Within r²SCAN+D4, rhombohedral Lu2Te3 [R-3m] is found to have a B0 of 24 GPa.
the rhombohedral Zr6Ru6OsAl(10-11) surface [R-3] was studied in r²SCAN, where its E_vac − EF equals 3.82 eV.